Computed values

## Pt(001)/P4mm-PbTiO3(001)/Pt(001) junction in short circuit, 25 cation planes thick, ending in TiO2, fcc Pt strained to fit the film, abrupt single-domain model, at the interface that the polarization points toward
r²SCAN+rVV10 results
remark: not checked against measurements
number of contacts per unit area between film Ti and electrode Pt atoms: 26.6 per nm²
minimum d(Ti–Pt) across the interface (film Ti, electrode Pt): 2.83 Å
avg. contact length, film Ti to electrode Pt: 2.83 Å

## In2O3 in the amorphous phase, In atom (bonded to 6 O; 3.58 Å from the defect) at an O vacancy (charge +2; the missing O was bonded to 4 In; nearest metals In at 2.2 Å, In at 2.5 Å, In at 2.9 Å, In at 3.0 Å and In at 3.6 Å)
r²SCAN results
remark: such values missed their lab check, which had only other elements; a learned potential made the glass
C_Q(¹¹⁵In): -156 MHz
η (EFG): 0.46

## rutile TiO2 with 6 Zr for Ti in 8 formula units, one quasi-random cell, stress-free, space group Cm, the ideal rutile cell's axes a ≤ b
GGA-PBEsol results
remark: the same calculation in r2SCAN+rVV10 missed its lab check; the cell is polar, so this may be a frozen ferroelectric's response; undoped rutile TiO2 comes out much too soft
soft-mode frequency along the a axis: 160 cm⁻¹
frequency of the soft mode polarized along b: 160 cm⁻¹
soft-mode frequency ω_s in the c direction: 175 cm⁻¹
proportion of the ionic dielectric response along a arising from the soft phonon: 0.38
fraction of the b-axis ionic permittivity due to the soft mode: 0.38
soft-mode dielectric strength normalised to the sum over all polar phonons (E ∥ c): 0.12

## single Na atom on freestanding 1T-TiS2 monolayer with one S vacancy in the top S layer
r²SCAN+rVV10 results
remark: not checked against measurements
penetration barrier from above, relative to the landing site: 3.99 eV
penetration barrier from below, relative to the landing site: 3.96 eV

## amorphous indium gallium zinc oxide with an atomic ratio of In:Ga:Zn = 1:3:2, In atom (bonded to 5 O and 1 H; to 5 O without the defect; 1.83 Å from the defect) at interstitial H (charge -1; as H on metal; nearest metals Zn at 1.8 Å, In at 1.8 Å, Ga at 2.6 Å, Zn at 2.9 Å and Zn at 3.0 Å)
HSE06 on r²SCAN geometries results
remark: such values missed their lab check, which had only other elements; a learned potential made the glass; usually not the lowest form at this charge
C_Q(¹¹⁵In): 287 MHz

## NH3(ads) → NH2(ads) + H(ads) on Al-terminated γ-TiAl(110)
r²SCAN+rVV10//rev-vdW-DF2 results
remark: not checked against measurements; the slab's lower magnetic state isn't used
surface reaction energy ΔE, each adsorbate in its own cell: -0.70 eV

## initially bare Ge(100), with buckled dimers (p(2×2)), after adsorbing 3.1 N per nm², reaction N(g) → N(surface), 1.28 nm² cell
RPBE//r²SCAN+rVV10 results
remark: r2SCAN+rVV10 missed its lab check on metals; a rebuilt layer, which a real surface needn't reach
mean energy of reaction for building up this coverage from zero: -4.58 eV

## gaseous BCpCl2⁻, doublet, anion of: dichloro(cyclopentadienyl)borane
ωB97X-D3(BJ) results
shortest B–C bond length (central atom to ligand): 1.605 Å
longest centre–ligand distance r_max(B–C): 3.070 Å
shortest B–Cl bond length (central atom to ligand): 1.841 Å
longest centre–ligand distance r_max(B–Cl): 1.863 Å
Cl–B–Cl angle: 112 deg
smallest Cl–B–Cp bond angle: 101 deg

## Si0.5Ge0.5(100)-(2×1), with one H on each dimer atom, SiHCl3 adsorbed, 1.22 nm² cell
r²SCAN+rVV10 results
remark: not checked against measurements; one random arrangement of the alloy
molecular adsorption energy (negative if bound): -0.31 eV

## 4H-SiC(0001):OH (all top Si atoms singly terminated), N atom (in C6H18HfN3; bonded to 2 C and Hf; accepting an H bond from O; one of 3 alike) of the adsorbed product of the step O-H* + Hf(NMe2)4 → O-Hf(NMe2)3* + HNMe2, surface concentration Γ = 1.02 nm⁻²
HSE06 ΔSCF on r²SCAN+rVV10 geometries results
remark: its lab check passed, but had no case like this; an idealized termination; the product may have lower forms
E_B(N 1s) (adsorbate-free surface E_vac = 0, calibrated to one experimental line): 402.33 eV

## amorphous HfO2 surface with an OH density of 6.7 nm⁻², reaction [C4H9O3P]H* + Hf(NEtMe)4 → [C4H9O3P]Hf(NEtMe)3* + HNEtMe (Hf(NEtMe)4 = tetrakis(ethylmethylamido)hafnium) at a full inhibitor layer of butylphosphonic acid (bound by BuPO3H2 + OH* → PC4H10O3* + H2O; 3.3 per nm²), less one molecule per cell,, A = 1.19 nm², P = 10 Pa
transition-state theory on r²SCAN+rVV10 results
remark: not checked against measurements; an unconfirmed saddle; one patch of a glass that a learned potential made; with estimated vibrations
k_B T² d ln k/dT for the reaction from the adsorbed state at 250 °C: 0.68 eV
log10 of the prefactor of the reaction from the adsorbed state in s⁻¹ at 250 °C: 11.1
decadic logarithm of the rate coefficient in s⁻¹ for reaction out of the adsorbed state at 250 °C: 4.6
log10 of the probability of reaction per gas-surface collision at 250 °C: -3.1

## Ca-doped rutile TiO2 with 2 Ca replacing Ti and 2 O vacancies per 8 formula units, lowest arrangement found, stress-free, space group Ima2, the ideal rutile cell's axes a ≤ b
PBEsol on r²SCAN+rVV10 geometries results
remark: this method missed its lab check; the rutile cell is probably only metastable; the rutile cell is partly reconstructed
high-frequency dielectric constant along a: 4.88
ε_∞ along b: 4.88
high-frequency dielectric constant along c: 5.36